DFT results

| Formula | Space group | System | Theory | Result |
|---|---|---|---|---|
| Sr4CdAg3In4 | Pm | - | PBEsol | density of states within about 0.4 eV of the Fermi energy 0.515 states/eV per atom; modulus of rigidity (Hill average) 20.91 GPa; Hill-averaged Young's modulus 54.30 GPa; max. Γ phonon freq. (computed cell) 150.7 1/cm; mixing energy relative to SrAgIn and SrCdIn in the Imm2 structure -3.472 meV per atom; Hill-averaged Poisson ratio 0.298 |
| W$_{2}$Ti$_{2}$S$_{7}$Se | P3m1 | +1.5% (0001) biaxial strain | optB86b-vdW | density of states within about 0.4 eV of the Fermi energy 0.304 states/eV per atom |
| AlIn$_{3}$AsBi$_{3}$ | Pmm2 | - | r²SCAN | density of states within about 0.4 eV of the Fermi energy 0.060 states/eV per atom; max. Γ phonon freq. (computed cell) 291.3 1/cm; mixing energy relative to Al$_{4}$AsBi$_{3}$ and In$_{4}$AsBi$_{3}$ in the Pmm2 structure 7.646 meV per atom |
| TiTa5 | P2/m | - | PBEsol | density of states within about 0.4 eV of the Fermi energy 1.418 states/eV per atom |